Calculated properties

Calculations on a pair made of a boron-on-silicon substitution and hydrogen in an interstitial position in beta-silicon nitride (μ_tot(q = 0) = 0 μB, μ_tot(q = -1) = 1 μB, q = 0 in a metastable atomic configuration) with HSE06 + one-dimensional multiphonon theory (remark: a lower electronic state was found; one charge is never the lowest (negative U); the carrier changes its orbital on the way; one vibration describes it poorly; from an extrapolated curve; such values missed their lab check badly, and real capture can be far faster) yield an electron-capture cross section of the 0 charge state at room temperature, direct multiphonon process of 1.9e-20 cm², an electron-capture cross section of the 0 charge state at 150 K, direct multiphonon process of 2.4e-20 cm², an electron-capture cross section of the 0 charge state at 450 K, direct multiphonon process of 2.7e-20 cm², a C_n (300 K, direct multiphonon capture, defect charge q = 0 before capture) of 2.6e-13 cm³/s and a local Arrhenius activation energy of the electron-capture cross-section σ_n at about 300 K, trap charge 0 before capture of 0.00 eV.

With HSE06 + one-dimensional multiphonon theory, we obtain for an oxygen vacancy defect in monoclinic hafnia (4-fold Hf-coordinated O site, mean distance 2.20 Å, total magnetic moment 1 μB for q = -1 and 2 μB for q = -2) (remark: the spin is unsure; from an extrapolated curve; such values missed their lab check badly, and real capture can be far faster) an electron-capture cross section of the -1 charge state at room temperature, direct multiphonon process of 4.8e-18 cm², an electron-capture cross section of the -1 charge state at 150 K, direct multiphonon process of 1e-19 cm², an electron-capture cross section of the -1 charge state at 450 K, direct multiphonon process of 2.8e-17 cm², a C_n (300 K, direct multiphonon capture, defect charge q = -1 before capture) of 4.5e-11 cm³/s and a local Arrhenius activation energy of the electron-capture cross-section σ_n at about 300 K, trap charge -1 before capture of 0.13 eV.

With DD-r²SCAN + one-dimensional multiphonon theory with HSE06 coupling, we obtain for hydrogen in an interstitial position in 4H-silicon carbide (net magnetization 0 μB (q = +1), 1 μB (q = 0)) (remark: one charge is never the lowest (negative U); one vibration describes it poorly; from an extrapolated curve; other routes probably dominate; such values missed their lab check badly, and real capture can be far faster) an electron-capture cross section of the +1 charge state at room temperature, direct multiphonon process of 8.1e-15 cm².

With DD-r²SCAN + one-dimensional multiphonon theory with HSE06 coupling, we obtain for Ga on Si's site next to interstitial C in diamond cubic Si [Fd-3m] (net spin 0 μB at charge +1 and 1 μB at charge 0, in a metastable form at charge 0) (remark: it has rearranged away from the named sites; one vibration describes it poorly; from an extrapolated curve; near or past the s-wave limit, so it only shows fast capture; such values missed their lab check badly, and real capture can be far faster) an electron-capture cross section of the +1 charge state at room temperature, direct multiphonon process of 4.3e-13 cm².

With DD-r²SCAN + one-dimensional multiphonon theory with HSE06 coupling, we obtain for W on In's site next to interstitial H in InGaZnO4 [P2/m] (with its cations ordered, on the In site with 6 O neighbours at a mean 2.19 Å, net spin 1 μB at charge +3 and 2 μB at charge +2) (remark: the pair isn't bound at some charges; from an extrapolated curve; other routes probably dominate; such values missed their lab check badly, and real capture can be far faster) an electron-capture cross section of the +3 charge state at room temperature, direct multiphonon process of 4.5e-16 cm².

With DD-r²SCAN + one-dimensional multiphonon theory with HSE06 coupling, we obtain for an aluminum-on-silicon substitution in sinoite (disilicon dinitride oxide) (net magnetization 1 μB (q = 0), 0 μB (q = -1)) (remark: the carrier changes its orbital on the way; from an extrapolated curve; near or past the s-wave limit, so it only shows fast capture; such values missed their lab check badly, and real capture can be far faster) a σ_p (direct multiphonon, 300 K, q = -1) of 8.6e-13 cm².

With HSE06 + one-dimensional multiphonon theory, we obtain for boron in an interstitial position in zinc-blende Si0.5Ge0.5 (alloy with ordered site occupancy, spin-only moment 0 μ_B at charge state +1, 1 μ_B at charge state 0, higher-energy metastable configuration at charge state 0) (remark: one charge is never the lowest (negative U); other routes probably dominate; such values missed their lab check badly, and real capture can be far faster) a σ_p (direct multiphonon, 300 K, q = 0) of 1.3e-23 cm², a σ_p (direct multiphonon, 450 K, q = 0) of 1e-21 cm², a hole trapping coefficient at room temperature via direct multiphonon emission, trap charge state 0 prior to capture of 2.2e-16 cm³/s and an activation energy of the hole capture cross section near 300 K for charge state 0 of 0.29 eV.

With HSE06 + one-dimensional multiphonon theory, we obtain for a pair made of a hafnium-on-silicon substitution and an oxygen vacancy defect in alpha-quartz silicon dioxide [P3221] (net magnetization 1 μB (q = +1), 0 μB (q = 0)) (remark: one charge is never the lowest (negative U); such values missed their lab check badly, and real capture can be far faster) a σ_p (direct multiphonon, 300 K, q = 0) of 8.8e-18 cm², a σ_p (direct multiphonon, 150 K, q = 0) of 7.1e-18 cm², a σ_p (direct multiphonon, 450 K, q = 0) of 1.4e-17 cm², a hole trapping coefficient at room temperature via direct multiphonon emission, trap charge state 0 prior to capture of 5e-11 cm³/s and an activation energy of the hole capture cross section near 300 K for charge state 0 of 0.02 eV.